Computed values

When a perovskite CaSnO3(001)/ZnSe(110) stack is calculated with r²SCAN+rVV10, the work of separation is 1.20 J/m², the shortest distance across is 1.98 Å and the interface dipole is -0.810 eV.
When the junction between In0.0625Al0.5Ga0.4375N and GaN, (0001) orientation, at the in-plane lattice constant of GaN is calculated with HSE06+SOC, the electron barrier from the first layer into the second is -0.359 eV, the calculated first layer's gap is 3.80 eV and the calculated second layer's gap is 3.22 eV.
We ran r²SCAN+rVV10 on a Zr(10-10)/CsN3(101) stack and found that its shortest distance across is 2.09 Å and its interface dipole is 2.23 eV.
When Im-3m Ta(100) on Pnma YF3(010), fit 2 is calculated with r²SCAN+rVV10 with HSE06 band edges (remark: this method failed a lab check: a barrier's change between two metals on one substrate), the electron barrier is 2.68 eV and the hole barrier is 7.63 eV.
When the tetragonal GeO2(110)/Ba2ZnBi2(110) heterojunction is calculated with r²SCAN+rVV10 with HSE06 band edges, the valence offset (film less substrate) is -3.71 eV and the conduction offset (film less substrate) is 0.00593 eV.
We ran r²SCAN+rVV10 on a BaZrO3(100)/ThOSe(001) stack and found that its work of separation is 0.614 J/m², its shortest distance across is 2.99 Å and its interface dipole is 0.399 eV.
We ran r²SCAN+rVV10 on an Yb(110)/InSb(110) stack (remark: this method failed a lab check: work of separation) and found that its work of separation is 2.53 J/m².
When CuAu(101) on LaAlO3(11−20) (rhombohedral perovskite structure) is calculated with r²SCAN+rVV10 (remark: this method failed a lab check: a work of adhesion's change between two substrates), the work of separation is 0.890 J/m², the work of adhesion (at most twice the metal's surface energy) is 0.887 J/m² and the contact angle is 112 degrees.
When a Ca(100)/Gd2BiO2(001) stack is calculated with r²SCAN+rVV10, the work of separation is 2.57 J/m², the shortest distance across is 3.17 Å and the contact potential is -2.49 eV.
We ran r²SCAN+rVV10 on a Ti3AlC(100)/cubic TaN(100) stack and found that its work of separation is 3.04 J/m², its shortest distance across is 2.11 Å and its contact potential is 1.26 eV.
When the Ag2GeS3(100)/CuAlS2(101) heterojunction is calculated with r²SCAN+rVV10 with HSE06 band edges, the valence offset (film less substrate) is -0.113 eV and the conduction offset (film less substrate) is -1.63 eV.
When a LaBi(100)/Y6WO12(11-20) stack is calculated with r²SCAN+rVV10 (remark: this method failed a lab check: work of separation), the work of separation is 1.03 J/m².
We ran r²SCAN+rVV10 with HSE06 band edges on Fm-3m SrO(100) on P63/mmc InSe(0001) and found that its valence offset (film less substrate) is 0.716 eV and its conduction offset (film less substrate) is 4.37 eV.
When Imma Zn2SnO4(001) [spinel (100)] on Fm-3m AgCl(100) is calculated with r²SCAN+rVV10 with HSE06 band edges, the valence offset (film less substrate) is -1.05 eV and the conduction offset (film less substrate) is -0.589 eV.
We ran r²SCAN+rVV10 on P63/mmc Er(10-10) on P63mc MoN(10-10) and found that its work of separation is 3.79 J/m², its shortest distance across is 2.15 Å and its contact potential is -0.848 eV.
We ran r²SCAN+rVV10 with HSE06 band edges on the Cu2ZnGeS4(001)/Ca3Ti2O7(110) heterojunction, fit 2 and found that its valence offset (film less substrate) is 2.45 eV and its conduction offset (film less substrate) is 0.0823 eV.
When Cmc21 MoP2(111) on Pnma Sb2Se3(100) is calculated with r²SCAN+rVV10 with HSE06 band edges (remark: this method failed a lab check: a barrier's change between two metals on one substrate), the electron barrier is 0.768 eV and the hole barrier is 0.573 eV.
When a NaH(100)/SrTiO3(100) stack is calculated with r²SCAN+rVV10, the work of separation is 0.980 J/m², the shortest distance across is 2.05 Å and the interface dipole is -2.06 eV.
When a WO3(001)/ZnGa2S4(100) stack is calculated with r²SCAN+rVV10, the work of separation is 0.164 J/m², the shortest distance across is 2.96 Å and the interface dipole is 0.268 eV.
We ran r²SCAN+rVV10 with HSE06 band edges on P42/mnm RuO2(101) on I4/mmm Sr2ZnN2(110) (remark: this method failed a lab check: a barrier's change between two metals on one substrate) and found that its electron barrier is 1.04 eV and its hole barrier is 0.583 eV.
When the HfO2(010) (Pbca)/Ag2BaSnSe4(001) heterojunction is calculated with r²SCAN+rVV10 with HSE06 band edges, the valence offset (film less substrate) is -4.36 eV and the conduction offset (film less substrate) is 0.776 eV.
When a Na(110)/AgInSe2(110) stack is calculated with r²SCAN+rVV10, the shortest distance across is 2.84 Å and the interface dipole is -1.60 eV.
When a TiN(100)/HfSiO4(110) stack is calculated with r²SCAN+rVV10 (remark: this method failed a lab check: work of separation), the work of separation is 1.03 J/m².
When SrCuScTe3 [Cmcm, orthorhombic] is calculated with r²SCAN+rVV10, the work of adhesion to Ag(001) by r2SCAN+rVV10 is 0.78 J/m², the energy of the interface with Ag(001) by r2SCAN+rVV10 is 1.00 J/m² and the wetting ratio with Ag(001) by r2SCAN+rVV10 is 0.31.
We ran r²SCAN+rVV10 on a CaTe(100)/RuTe2(100) stack and found that its work of separation is 0.691 J/m², its shortest distance across is 3.06 Å and its interface dipole is -0.817 eV.
We ran r²SCAN+rVV10 on I-42d CuGaTe2(110) on F-43m CdS(110) and found that its work of separation is 1.05 J/m², its shortest distance across is 2.25 Å and its interface dipole is -0.111 eV.
We ran r²SCAN+rVV10 on a Cs2ZrCl6(100)/monoclinic BiVO4(010) stack and found that its work of separation is 0.229 J/m², its shortest distance across is 3.04 Å and its interface dipole is -0.927 eV.
When a MgF2(110)/LaCuOS(001) stack is calculated with r²SCAN+rVV10, the work of separation is 0.492 J/m², the shortest distance across is 2.02 Å and the interface dipole is 0.355 eV.
When the SrMg2Sb2(0001)/trigonal GeO2(10-10) heterojunction, fit 2 is calculated with r²SCAN+rVV10 with HSE06 band edges, the valence offset (film less substrate) is 4.49 eV.
We ran r²SCAN+rVV10 with HSE06 band edges on the SrCu2O2(100)/LiCoO2(0001) heterojunction and found that its valence offset (film less substrate) is 1.10 eV and its conduction offset (film less substrate) is -0.0625 eV.
We ran r²SCAN+rVV10 on a FePd(001)/perovskite CaSnO3(100) stack (remark: this method failed a lab check: work of separation) and found that its work of separation is 2.66 J/m².
We ran r²SCAN+rVV10 with HSE06 band edges on P41212 SiO2(100) on Pnma SnS(100) and found that its valence offset (film less substrate) is -3.28 eV and its conduction offset (film less substrate) is 3.05 eV.